The ligand transfer F* + SiCl(CH3)3 → Cl* + SiF(CH3)3, which hands Cl to a top Al atom (originally bonded to 3 O and 3 F) on fluorinated α-Al₂O₃(0001) with 15.3 F/nm² (in-plane supercell area: 1.37 nm2) was studied in r2SCAN+rVV10 (remark: not checked against measurements; a surface atom is also pulled from its site), where its reaction energy before product desorption, relative to the separated reactants equals 1.50 eV.

Within r2SCAN, a free-standing 1.75 nm thick (100) film of CoSi (space group P213) (32 atomic layers, both faces Co/Si-terminated and cut 0.87 Å above the next Co/Si layer, with 5.2 F atoms/nm² adsorbed in an ordered layer on the top face, 300 K, current along the more conductive in-plane <100> axis, by projection on atomic spheres) (remark: magnetic here, unlike the bulk, perhaps spuriously; functionals differ widely on its moments) is found to have a relative contribution of atomic layer 30 from the top (silicon) to the ballistic conductance of 1.4 %, a relative contribution of atomic layer 31 from the top (silicon) to the ballistic conductance of 1.4 % and a relative contribution of atomic layer 32 from the top (cobalt) to the ballistic conductance of 6.5 %.

Within r2SCAN, an O atom (bonded to 1 In and 2 Ga at 1.83 to 2.58 Å) in amorphous phase of In-Ga-Zn-O with 2:3:1 cation stoichiometry (non-defective cell, melt-quench realization 8) (remark: such values missed their lab check; a learned potential made the glass) is found to have a C_Q(¹⁷O) of 4.75 MHz and an electric field gradient asymmetry parameter of 0.65.

Within PBEsol, Ta substituting for Ru at the coincidence interface of RuAl(110) with O-terminated α-quartz SiO2(0001) (one solute atom per 1.26 nm², matched at 10:6 surface cells, rotated by 0°, SiO2 strained by 1.1% and -1%) (remark: the same calculation in r2SCAN missed its lab check; an idealized interface, with no sites tried inside the SiO2; the partner has distorted; the interface was relaxed in a higher electronic state; the conductor would break within itself first; the fracture surfaces are metastable; the bare oxygen-rich face may have a lower form) is found to have a change in Griffith work of interfacial separation per solute atom (Rice-Wang, negative if embrittling), solute on the RuAl fracture surface of 0.30 eV.

Within r2SCAN, a Ta atom (bonded to 7 O at 1.84 to 2.75 Å; 4.8 Å into the amorphous Ta2O5 from the electrode's outer plane) in a stack of amorphous Ta₂O₅ sandwiched between TiN(001) electrodes (remark: one small model of the interface) is found to have a ground-state Bader charge of Ta of 2.97 e.

A free-standing (110) slab, 1.21 nm thick, of rhodium (space group Fm3̄m, No. 225) (9 atomic planes, ordered array of 9.8 F adatoms per nm² on the upper surface) was studied in RPBE on rescaled r2SCAN geometries (remark: functionals differ widely on its moments), where its max. site magnetic moment equals 0.00 Bohr magnetons.

Within RPBE at r2SCAN's lattice, a Li-on-Mg substitution adjacent to a N-on-O substitution in rock-salt magnesium oxide (charge state +3, Cs symmetry) is found to have an average N–O bond length over 2 bonds to the defect N of 1.397 Å and an average Li–O bond length over 3 bonds to the defect Li of 1.844 Å.

the aqueous cleavage of the Si-O bond of SiF3-OSi(OH)3 (a cluster model of SiO2) by acid hydrolysis with H3O⁺ (1 further explicit water, etchant at 1 mol/L, associative path) was studied in ωB97M-V/C-PCM//B3LYP-D4 (remark: this method missed its lab check; a lower path may exist; with so few waters the barrier may be far off), where its activation free energy at 25 °C (largest rise from the reactants or any earlier minimum) equals 113.5 kJ/mol and its base-10 logarithm of the per-bond Eyring rate in s⁻¹ at 25 °C and an etchant concentration of 1 mol L⁻¹ equals -7.1.

the aqueous oxidation of the Si-Si bond of SiH(OH)-SiH2 in the ring SiH(OH)(SiH2)3 (a cluster model of amorphous silicon) by H2O2 (with 3 extra water molecules treated explicitly, 1 mol L⁻¹ etchant, oxidation via a multistep mechanism) was studied in r2SCAN-D4/SMD//B3LYP-D4 (remark: this method missed its lab check; the change with temperature is unreliable), where its base-10 logarithm of the per-bond Eyring rate in s⁻¹ at 80 °C and an etchant concentration of 1 mol L⁻¹ equals 4.7.

The band of the rock of SiH3 bonded to Si (mixed with the motion of the slab's own bonds; 4 modes per cell) at the reacting site after the step Si2H6(g) → SiH3* + SiH3* (at the two atoms of one dimer (bare Si and bare Si)) on otherwise H-covered Si(001)-2×1 (2.4 nm² cell) was studied in PBEsol (remark: not checked against measurements; the product may have lower forms), where its IR intensity per cell from the dynamic dipole normal to the surface equals 0.8 km/mol.

Within RPBE//rev-vdW-DF2, SiH2CH3 adsorbed on Si-terminated tetragonal WSi2(112) precovered with 8.0 Cl per nm² (1.24 nm² cell) (remark: the same calculation in rev-vdW-DF2 missed its lab check on clean surfaces; the surface itself rearranges; the layer rearranges into a higher form than its reference, and a lower one may exist; the layer has a lower arrangement that the search missed; may include a further rebuilding of the surface) is found to have a formation energy relative to CH₄(g), SiH₄(g) and H₂(g) of 1.15 eV.

Within PBEsol on rescaled r2SCAN geometries, interstitial C in Nb2N (space group P-31m) (most stable site, C taken from diamond) (remark: not checked against measurements; the lowest interstitial has a host atom off its site, which may take a high barrier to reach; in the undisturbed crystal it would dissolve less, bind to vacancies more strongly and perhaps move faster) is found to have a solution energy E_sol excluding zero-point energy of -0.50 eV.

V_O with 2 added H near the a-La₂O₃/a-HfO₂ interface (0.5 Å from interface 1 on the amorphous HfO₂ side) was studied in HSE06 (remark: one site in one model; not checked against measurements), where its −ΔE for the capture of 2 free H atoms, with q = 0 before and after capture equals 6.56 eV, its −ΔE for the capture of 2 free H atoms, with q = -1 before and after capture equals 6.42 eV, its −ΔE for the capture of 2 free H atoms, with q = -2 before and after capture equals 6.72 eV and its binding energy of 2 H relative to free atoms (positive = bound), with the Fermi level at the conduction band minimum of amorphous La₂O₃ equals 6.72 eV.

An O atom (bonded to 3 Ga at 1.84 to 2.07 Å) in amorphous GaZnO_x (Ga/Zn = 5/1) (non-defective cell, melt-quench realization 7) was studied in HSE06 on r2SCAN geometries (remark: such values missed their lab check; a learned potential made the glass), where its C_Q(¹⁷O) equals 5.30 MHz.

AlP (F-43m) with a substitutional carbon concentration of 1.5×10²¹ cm⁻³ (6.25% of the phosphorus sublattice) (neutral dopants in a periodic supercell, undoped r2SCAN lattice parameters, without SOC) was studied in TASK on r2SCAN geometries (remark: not checked against measurements), where its distance of the Fermi level below the top of the valence band when as many holes are added to the undoped host's rigid bands equals 0.213 eV and its DOS at the Fermi level in the rigid-band approximation (undoped host, same hole density) equals 1.1e+22 per eV per cm³.

Si2H6 adsorbed on Ru/Si-terminated CsCl-type RuSi(110) precovered with 2.1 tmm per nm² (0.97 nm² cell, tmm: trimethylenemethane) was studied in rev-vdW-DF2 (remark: an adsorbate has partly split; it may split as it lands), where its net adsorbate charge (Bader partitioning of the electron density) equals 0.23 e, its Δφ on adsorption equals 0.01 eV and its harmonic ν_max of the adsorbate equals 2104 cm^-1.

Within rev-vdW-DF2, a single Ta adatom on one-layer MoTe₂ (remark: the same calculation in r2SCAN+rVV10 missed its lab check on metal adatoms; a closer site of lower spin may have been missed; the adatom is metastable, as it's lower once it enters or rearranges the surface) is found to have an adsorption energy referenced to the isolated gas-phase atom (negative if bound) of -2.226 eV.

Zn_Hf near the a-HfO₂/a-In₃GaZn₂O₈ interface (d = 2.5 Å from interface 2 (a-HfO₂ side), 7-coordinated by O, EF = EV of a-In₃GaZn₂O₈, reservoirs hcp Zn and hcp Hf) was studied in r2SCAN (remark: one site in one model; includes a wider rearrangement of the stack; not checked against measurements), where its formation energy for a defect charge of 0 equals 9.60 eV.

The reaction InCH3(g) → InCH3* (adsorption of a growth species) on AlN(0001̄)-(2×2)-Al_ad, clean surface (1.00 nm² simulation cell) was studied in RPBE//r2SCAN+rVV10 (remark: not checked against measurements; the molecule splits as it adsorbs), where its adsorption energy E_ads (negative if bound) equals -3.00 eV.

thermal ALD of NiAl on Al/Ni-terminated NiAl(110) from Ni(iPr-amd)2, then AlI3, then H2 (doses: 10 Pa for 2 s then 100 Pa for 10 s then 100 Pa for 10 s, with 5 s purges, iPr-amd: N,N'-diisopropylacetamidinate) was studied in a mean-field microkinetic model on optB88-vdW//rev-vdW-DF2 (worse than guessing on published processes) (remark: this model missed its lab check; the precursor already loosens a ligand as it lands; the model has no sink for the precursor's carbon, so any that stays limits growth; no growth of NiAl, with solid AlN favoured; that may be false, as this functional puts deposition too far uphill), where its net number of Al atoms deposited per unit area per cycle at 100 °C equals 0.00 atoms/nm², its net number of Ni atoms deposited per unit area per cycle at 100 °C equals 0.015 atoms/nm², its net number of Al atoms deposited per unit area per cycle at 200 °C equals 0.017 atoms/nm² and its net number of Ni atoms deposited per unit area per cycle at 200 °C equals 0.0055 atoms/nm².

Within rev-vdW-DF2, a layer of atomically adsorbed P on θ-CuAl₂(101) terminated by both Al and Cu (periodic surface cell of 1.41 square nanometres) (remark: the surface itself rearranges; may be far too high, as forms that rebuild the surface were set aside) is found to have a work function Φ at 10.7 nm⁻² of 4.89 eV, an average QTAIM (Bader) charge per adsorbate at 10.7 nm⁻² of -1.27 e, a work function Φ at 12.8 nm⁻² of 4.89 eV and an average QTAIM (Bader) charge per adsorbate at 12.8 nm⁻² of -1.11 e.

Within RPBE ΔSCF on r2SCAN+rVV10 geometries, a C atom (bonded to O and Co, and to Ir of the surface; one of 3 alike) of intact adsorbed Co(CO)3(NO) on Ir(111) (clean surface) (surface coverage 0.98 nm⁻²) (remark: its lab check passed, but had no case like this; at best metastable, as a reacted form is lower) is found to have an EB(C 1s) (EF = 0, calibrated to one experimental line) of 285.82 eV.

the reaction Al(CH3CH(CH2)CH3)2I* → Al(CH3CH(CH2)CH3)I* + CH3CH(CH2)CH3* on Al/Cu-terminated η2-CuAl(001) (axes b < c < a) was studied in r2SCAN+rVV10//rev-vdW-DF2 (remark: this method puts whole depositions too far uphill), where its ΔE of reaction with adsorbates at infinite separation equals 0.02 eV.

Interstitial Mn in Al₇BN₈ (space group Cm, No. 8) (chemically ordered alloy) was studied in r2SCAN with HSE06 band edges (remark: a lower state may be missing; a further charge may be stable), where its most positive stable charge equals 4 e and its lower limit of the stable charge states equals -1 e.